- Si(110) covered by 1 ML H (one per top Si atom), etch step (*Si)(*SiH)SiF2 + H2O(g) → (*Si)SiF2(OH) + *SiH2 (H2O breaking the Si-Si chain bond; once the site has reacted with 1 HF), surface unit cell of 1.25 nm²: rev-vdW-DF2//r2SCAN+rVV10 (remark: r2SCAN+rVV10 missed its lab check on barriers) activation barrier (from the adsorbed state) 1.23 eV, transition-state energy (relative to the separated reactants) 1.03 eV, reverse barrier 1.10 eV